DFT results

| crystal | space group | case | theory | remark | result |
|---|---|---|---|---|---|
| Fr2Se3 | #36 | - | LDA+SOC | doubtful: it includes the strain energy of another functional's geometry | formation energy -0.75 eV per atom |
| TiMo2Se6 | #156 | -0.5% biaxial strain parallel to (0001) | LDA | - | calculated band gap 0.00 eV |
| Ti2AlN MAX phase | - | -1% biaxial strain parallel to (0001) | PBEsol | - | density of states within about 0.2 eV of the Fermi level 0.454 states/eV per atom; energy relative to the unstrained cell 2.922 meV/atom; mean in-plane stress, positive in tension -3.615 GPa |
| PbHgSSe | #156 | - | PBEsol | doubtful | mean electronic relative permittivity 13.02; mean lattice thermal conductivity at 300 K 1.053 W/(m K); lattice thermal conductivity across the c axis at 300 K 1.164 W/(m K); lattice thermal conductivity along the c axis at 300 K 0.832 W/(m K); mean lattice thermal conductivity at 300 K with a single isotope of each element 1.057 W/(m K); long-wavelength refractive index (mean over directions) 3.608 |